1. B1 NaF, +2% uniaxial strain along [110]: MACE-MPA-0 (machine-learned potential) lowest zone-center optical phonon frequency (negative if imaginary) 188.7 cm⁻¹
2. CsLuMn2O6 [P-6m2]: MACE-MPA-0 (machine-learned potential) lowest zone-center optical phonon frequency (negative if imaginary) -310.4 cm⁻¹
3. RbN2 [I4/mmm], +0.75% biaxial strain in the (100) plane: DFT (PBEsol) lowest zone-center optical phonon frequency (negative if imaginary) 165.4 cm⁻¹
4. fluorite-type Al2Cu, -3% biaxial strain in the (001) plane: PET-OMat-S (machine-learned potential) lowest zone-center optical phonon frequency (negative if imaginary) 245.5 cm⁻¹
5. TiO2 (anatase), -1.5% uniaxial strain along [001]: Buckingham (force field) lowest zone-center optical phonon frequency (negative if imaginary) 228.4 cm⁻¹
6. HfSiO4 [F-43m], -2.25% biaxial strain in the (001) plane, other dimensions held: DFT (PBE) lowest zone-center optical phonon frequency (negative if imaginary) -120.9 cm⁻¹, average electronic part of the relative permittivity 2.227, mean long-wavelength refractive index 1.492, birefringence Δn (ne − no) 0.010 [measured: unstrained HfSiO4 (phase not stated): electronic permittivity = 3.8]
7. BaMgHfTiO6 [F-43m]: DFT (PBEsol) lowest zone-center optical phonon frequency (negative if imaginary) -245.3 cm⁻¹, average electronic part of the relative permittivity 5.591
8. HfMoCN [P3m1]: PET-OMAD-S (machine-learned potential) lowest zone-center optical phonon frequency (negative if imaginary) 146.9 cm⁻¹
9. InGaPSb [P3m1], -1% biaxial strain in the (0001) plane: DFT (PBE) lowest zone-center optical phonon frequency (negative if imaginary) 38.07 cm⁻¹
10. KLaSn2O6 [P4/mmm]: CHGNet 0.3.0 (machine-learned potential) lowest zone-center optical phonon frequency (negative if imaginary) -108.6 cm⁻¹
11. InC6 [P6/mmm]: PET-OMat-S (machine-learned potential) lowest zone-center optical phonon frequency (negative if imaginary) -93.85 cm⁻¹
12. HfNb2TaC4 [R3m]: PET-OMat-S (machine-learned potential) lowest zone-center optical phonon frequency (negative if imaginary) 94.90 cm⁻¹